Simulation summary

PET-OMat-S (machine-learned potential) run on trigonal HfZrCN (P3m1) finished: V/N = 12.4 Å³ per atom
HISS run on monoclinic SrCaO4(010) surface (C2/m), 9.5 Å film finished: valence band maximum below the vacuum level = 5.25 eV